TaCu2 (P6/mmm)
functional: HSE
electronic density of states near the Fermi level (within about 0.2 eV): 0.234 states/eV per atom
avg. Fermi velocity v_F: 6.670 10⁵ m/s

TaWS4 (Pmmn), sheet, 2 layers
functional: r²SCAN+D3(BJ)+SOC
electronic density of states near the Fermi level (within about 0.2 eV): 0.373 states/eV per atom

(001)-oriented NiBaGe surface (Cmce, orthorhombic), 15.4 Å thick film
functional: r²SCAN
electronic density of states near the Fermi level (within about 0.2 eV): 0.830 states/eV per atom

MoTaTe₄ (Pmn2₁, orthorhombic), freestanding sheet, thickness 1 layer
functional: r²SCAN+D3(BJ)
electronic density of states near the Fermi level (within about 0.2 eV): 0.299 states/eV per atom

(101̄0)-oriented ZnV₂N surface (P6₃/mmc, hexagonal), 7.4 Å thick film
functional: r²SCAN
electronic density of states near the Fermi level (within about 0.2 eV): 0.772 states/eV per atom

(100)-oriented Y₃Ge₂ surface (P4/mbm, tetragonal), 11.3 Å thick film
functional: GAM
electronic density of states near the Fermi level (within about 0.2 eV): 1.077 states/eV per atom

(100)-oriented UOS surface (P4/nmm, tetragonal), 5.6 Å thick film
functional: GGA-PBEsol
remark: doubtful
electronic density of states near the Fermi level (within about 0.2 eV): 1.976 states/eV per atom
DOS spin polarization near E_F: 94.52 %

MgLa3Al, (001) film, about 11 Å thick ({110} on the underlying tetragonal axes), with Lu for the outermost La
functional: WC
electronic density of states near the Fermi level (within about 0.2 eV): 1.062 states/eV per atom